r²SCAN on HSE06 geometries gives N on the O site complexed with Nb on the Hf site in monoclinic HfO₂ (charge -1, spin 1/2, on the O site with 4 Hf at a mean 2.20 Å, about C1 symmetry, nucleus: O with 3 Hf at 2.13 to 2.25 Å and 1 Nb at 2.17 Å, 2.17 Å from the atom with the most spin) (remark: in a test radical the isotropic part was over 25% off the all-electron value) a ¹⁷O hyperfine coupling (Axx + Ayy + Azz)/3 of -2.08 MHz and an anisotropic part b of the ¹⁷O hyperfine interaction (A∥ = a_iso + 2b) of -2.56 MHz.
PBEsol on HSE06 geometries gives Ca on Al's site next to interstitial H in α-Al2O3 in R-3c (charge +2, spin 1, about C1 symmetry, nucleus: O with 3 Al at 1.87 to 1.97 Å, 1 O at 2.14 Å and 1 Ca at 2.16 Å, 5.79 Å from the atom with the most spin) a ¹⁷O hyperfine coupling (Axx + Ayy + Azz)/3 of -21.3 MHz, an anisotropic part b of the ¹⁷O hyperfine interaction (A∥ = a_iso + 2b) of -30.4 MHz, an electric quadrupole interaction constant eQV_zz/h of O-17 of -5.12 MHz and a Voronoi spin population of the atom of 0.379 electrons.